Calculated properties

compound; symmetry; theory; mean electronic relative permittivity; long-wavelength refractive index (mean over directions)
orthorhombic lutetium niobate; Cmc21, #36; DFT (PBEsol); 5.175; 2.275